First-principles data

Task: estimate the HISS result for a regular Si-O bond near the interface of Si4O5N2 on Si(001) (1.4 Å into the amorphous Si4O5N2 from interface 1, total charge 0, reaction: among the atoms of Si-O + H2O, a step that breaks O-H and forms Si-O and O-H) (remark: one path at one site in one model; a more direct path may be much lower; an end point may not be fully relaxed; not checked against measurements).
Answer: E_TS relative to neutral site + H2O(g) 1.82 eV